First-principles data

monoclinic CaSr2Br6 (#12), uniaxial ε_[001] = +1.5%, ε⊥ = 0 / r²SCAN0 / calculated bandgap 6.5 eV
hexagonal Kr (#194), under uniaxial strain of +1% in the [1-100] direction / LDA / mh* (harmonic average over directions) 1.506 m_e
rhombohedral Sn4Cu2Ag (#166) / HSE06 (remark: doubtful: it includes the strain energy of another functional's geometry) / heat of formation 0.0 eV per atom
orthorhombic C6H2Cl2N2O (#19) / LDA (remark: doubtful) / mh* (harmonic average over directions) 7.027 m_e